Ta<sub>4</sub>N<sub>3</sub> (I4/mmm, no. 139), Os<sub>Ta</sub>, rocksalt superstructure with ordered vacancies, minimum over the inequivalent sites; DFT (r2SCAN) (remark: not checked against measurements; the ideal crystal is unstable in this method); solution energy of Os relative to bulk Os and bulk Ta: 3.08 eV
MoSi2 (I4/mmm), interstitial S, most stable site, S next to 3 Si and 3 Mo, host Si displaced off the lattice sites, S taken from S2 gas; PBEsol on rescaled r²SCAN geometries (remark: not checked against measurements); heat of solution without zero-point correction: 5.29 eV; heat of solution with the ZPE correction calculated in r2SCAN: 5.34 eV